{"compound": "TaNbNi6", "space_group": "Cmmm, no. 65", "method": "r²SCAN", "formation energy from the elements [eV/atom]": -0.3}
{"compound": "AuTi2As3", "space_group": "P-4m2, no. 115", "method": "OFR2", "formation energy from the elements [eV/atom]": -0.6}
{"compound": "MoInZn2", "space_group": "P4/mmm, no. 123", "method": "PET-OMat-S (machine-learned potential)", "formation energy from the elements [eV/atom]": 0.2}
{"compound": "boron monophosphide", "space_group": "P63/mmc, no. 194", "experiment": "BP (phase not stated): formation enthalpy = -27.6 kcal/mol (298 K, crystalline, fluorine bomb calorimetry)", "method": "RPA@r2SCAN", "formation energy from the elements [eV/atom]": 0.8}
{"compound": "AgYGaSn", "space_group": "Pmmm", "method": "vdW-DF3-opt2", "remark": "doubtful: it includes the strain energy of another functional's geometry", "formation energy from the elements [eV/atom]": -0.5}
{"compound": "Ag6Zn", "space_group": "C2/m, no. 12", "method": "SG4", "formation energy from the elements [eV/atom]": 0.0}
{"compound": "InAlBSb3", "space_group": "Pmn21, no. 31", "method": "r²SCAN", "formation energy from the elements [eV/atom]": 0.1}
{"compound": "BaSr3H4As4", "space_group": "Imm2", "method": "PET-MAD-S 1.6 (machine-learned potential)", "formation energy from the elements [eV/atom]": -0.8}
{"compound": "Hf4PtPd", "space_group": "P4/mmm", "method": "LAK", "formation energy from the elements [eV/atom]": -0.6}
{"compound": "Ba2Au", "space_group": "I4/mmm, no. 139", "method": "r2SCAN+SOC", "remark": "doubtful: it includes the strain energy of another functional's geometry", "formation energy from the elements [eV/atom]": -0.6}
{"compound": "HfTi2S3Se3", "space_group": "P3m1", "method": "HSE06+D3(BJ)", "remark": "doubtful: it includes the strain energy of another functional's geometry", "formation energy from the elements [eV/atom]": -1.5}
{"compound": "Ba4Au4BiSb3", "space_group": "P-43m, no. 215", "method": "SevenNet-0 (machine-learned potential)", "formation energy from the elements [eV/atom]": -0.8}
{"compound": "Mg4Mn3RuAl4", "space_group": "Immm", "method": "GGA-PBEsol", "formation energy from the elements [eV/atom]": 0.1}
{"compound": "ScZr2N2", "space_group": "Immm, no. 71", "method": "MACE-MPA-0 (machine-learned potential)", "formation energy from the elements [eV/atom]": -1.5}
{"compound": "NaAu3TiTe4", "space_group": "P-43m, no. 215", "method": "SCAN", "remark": "doubtful: it includes the strain energy of another functional's geometry", "formation energy from the elements [eV/atom]": -0.5}
{"compound": "ScAgCuMg", "space_group": "F-43m", "method": "r²SCAN", "formation energy from the elements [eV/atom]": -0.2}
{"compound": "Sc2GaAlN4", "space_group": "P3m1, no. 156", "method": "LDA+SOC", "formation energy from the elements [eV/atom]": -1.5}
{"compound": "ZnY2F8", "space_group": "C2/m, no. 12", "method": "GGA-PBEsol", "formation energy from the elements [eV/atom]": -3.6}
{"compound": "Rb2HfBr6", "space_group": "Fm-3m, no. 225", "method": "r²SCAN", "formation energy from the elements [eV/atom]": -2.0}
{"compound": "Mg6CuAg", "space_group": "I4/mmm, no. 139", "method": "r2SCAN+rVV10", "remark": "doubtful: it includes the strain energy of another functional's geometry", "formation energy from the elements [eV/atom]": 0.0}
{"compound": "Pd5SnAs", "space_group": "P4/mmm", "method": "vdW-DF-C09", "remark": "doubtful: it includes the strain energy of another functional's geometry", "formation energy from the elements [eV/atom]": -0.4}
{"compound": "RbLiS", "space_group": "P-6m2, no. 187", "method": "HSE", "remark": "doubtful: it includes the strain energy of another functional's geometry", "formation energy from the elements [eV/atom]": -1.2}
{"compound": "Hf4PtZn", "space_group": "Cmmm", "method": "MACE-MPA-0 (machine-learned potential)", "formation energy from the elements [eV/atom]": -0.5}
{"compound": "Cu2HgSnSeSTe2", "space_group": "P1", "method": "DFT-LDA", "remark": "doubtful: it includes the strain energy of another functional's geometry", "formation energy from the elements [eV/atom]": -0.2}